formula	case	method	result
gaseous Ir(CO)(CNMe)	name: carbonyl(methyl isocyanide)iridium	ωB97M-V//ωB97X-D3(BJ)	ΔE_relax (anion, neutral geometry → anion geometry) -0.79 eV
clean (110) surface of molybdenum	chlorotrimethylsilane adsorbed, 1.12 nm² cell	r²SCAN+rVV10	adsorption energy of the intact molecule, negative when bound -0.79 eV